DFT results

Compound; Case; Functional; Remark; Mean per-molecule reaction energy (ΔE) [eV]
amorphous HfO2 with 6.7 OH per nm²; full inhibitor layer of p-toluidine (bound by toluidine + OH* → C7H8N* + H2O), 1.19 nm² cell, 4.2 molecules per nm²; HSE06-D3(BJ)//r2SCAN+rVV10; "r2SCAN+rVV10 missed its lab check on layers' densities and losses; one patch of a glass that a learned potential made; the full layer is unfavourable at 200 °C and 100 Pa"; 0.10
bare TiN(100); full inhibitor layer of p-toluidine (bound by toluidine → C7H8N* + ½ H2), 1.78 nm² cell, 5.6 molecules per nm²; rev-vdW-DF2//r2SCAN+rVV10; r2SCAN+rVV10 missed its lab check on layers' densities and losses; -0.90